According to PBEsol, Ba4AsTe2I (I4/mmm) (remark: doubtful) has a ⟨ε_∞⟩ of 7.130 and a polarization-averaged long-wavelength refractive index of 2.670.
According to HSE06, TiPt3 (I4/mmm) has a softest optical mode frequency at q = 0 (negative if unstable) of 103.2 cm⁻¹.